Compound & Space group & Case & Theory & Density of states within about 0.2 eV of the Fermi level [states/eV per atom] & Largest spin moment on one atom [μB] & Largest orbital moment on one atom, in size [μB] \\
\hline
CoNiSi2 & P4mm & on the lattice of PtNiSi2 & PBEsol+SOC & 0.615 & 0.339 & 0.031 \\